Calculated properties

[DD-PBE0 on HSE06 geometries] B1 magnesium oxide, Mg-site Ti complexed with O-site N (Ti_Mg–N_O), charge +2, spin 1/2, about C2v symmetry, nucleus: Mg with 5 O at 2.03 to 2.17 Å and 1 N at 2.18 Å, 2.18 Å from the atom with the most spin, mean of 4 alike (remark: the isotropic part lacks core polarization): isotropic hyperfine constant a(²⁵Mg) = 0.41 MHz, axial component b of the ²⁵Mg hyperfine tensor (A_∥ = A_iso + 2b) = -0.91 MHz